With HISS, we obtain for a Si dangling bond (backed by three Si, a centre of the Pb family) with added OH near the interface of SiO₂ on Si₀.₇₅Ge₀.₂₅(110) coherently strained to Si (0.8 Å into the Si0.75Ge0.25 from interface 2) (remark: one site in one model; shallow levels aren't counted; a lower structure may be missing) a charge state stable throughout the band gap of Si₀.₇₅Ge₀.₂₅ of 0.00 e.